Calculated properties

According to r2SCAN+D3(BJ), Br substituting for S (site 2 of 10) in VZr₂Hf₂S₁₀ in P3m1 (1-in-30 replacement) (remark: doubtful: the moment doesn't fit the electron count, so bands are partly filled on this k-mesh) has a net μ_spin per cell of 2.809 μB and a highest spin magnetic moment among all atomic sites of 1.315 μB.
According to LDA, P substituting for Te (site 3 of 3) in a sheet of Sb₄STe₅ (1-in-10 replacement) (remark: doubtful) has a net μ_spin per cell of 0.000 μB and a highest spin magnetic moment among all atomic sites of 0.000 μB.
At the rVV10 level, Sb substituting for Pb in PbMgBr₄ in P2/m (1-in-4 replacement) shows a net μ_spin per cell of 1 μB and a highest spin magnetic moment among all atomic sites of 0.362 μB.
According to LDA, Pt substituting for Si (site 1 of 2) in SiO₂ in P2₁2₁2₁ (dopant: Pt, 12.5%) has a net μ_spin per cell of 2 μB and a highest spin magnetic moment among all atomic sites of 0.641 μB.
At the PBEsol level, a neutral Sb antisite on the In site (site 1 of 3) in AlGa₄In₃Sb₈ in Cm (48-atom host supercell) (remark: doubtful: the moment doesn't fit the electron count, so bands are partly filled on this k-mesh) shows a net μ_spin per cell of 0.667 μB and a highest spin magnetic moment among all atomic sites of 0.112 μB.
At the LDA+U level, neutral interstitial O in CoPd₂Cs₂S₄ in Fmmm (36-atom host supercell) shows a net μ_spin per cell of 4 μB and a highest spin magnetic moment among all atomic sites of 1.045 μB.
At the r2SCAN+D4 level, a neutral Fr interstitial in AuFr₄Cl₃ in Cmmm (32-atom host supercell) (remark: doubtful) shows a net μ_spin per cell of 0.500 μB and a highest spin magnetic moment among all atomic sites of 0.032 μB.
According to r²SCAN, a neutral Ba vacancy (site 2 of 2) in PbTi₂Ba₃O₉ in P-3m1 (30-atom host supercell) (remark: doubtful) has a net μ_spin per cell of 2 μB.
According to M06-SX, P substituting for S (next to 4 Cd) in CdZnS2 in Pmm2 (1 in 12) (remark: doubtful) has a net μ_spin per cell of 0.500 μB and a highest spin magnetic moment among all atomic sites of 0.122 μB.
At the PBEsol level, a neutral Fe vacancy in Ba3NbFe2O9 in P-3m1 (30-atom cell) shows a net μ_spin per cell of 9.803 μB and a highest spin magnetic moment among all atomic sites of 2.591 μB.
According to BEEF-vdW, Sb substituting for S (site 4 of 4) in HgCd₄S₄Se in P1 (1-in-16 replacement) (remark: doubtful: the moment doesn't fit the electron count, so bands are partly filled on this k-mesh) has a net μ_spin per cell of 0.666 μB and a highest spin magnetic moment among all atomic sites of 0.116 μB.
At the HSE06 level, a neutral Zn vacancy (site 1 of 5) in Zn₅MgSSe₅ in Cm (36-atom host supercell) (remark: doubtful) shows a net μ_spin per cell of 2 μB.